First-principles data

pyrochlore Bi2Sn2O7 in Fd-3m, -1% uniaxial strain along [110] by PET-MAD-S 1.6+D3(BJ) (machine-learned potential) => volume 13.5 Å³/atom